MACE-MPA-0 (machine-learned potential) run on monoclinic Zr6ScGa2N3 in C2/m finished: B_0 = 112 GPa